First-principles data

interstitial F at the Σ7 (321)[1̄11] symmetric tilt grain boundary in CsCl-type NiAl, A = 0.92 nm² per solute by RPBE (remark: not checked against measurements) => Rice-Wang change in the work of separation per solute atom (negative if embrittling) (solute left where the cleavage finds it) -0.64 eV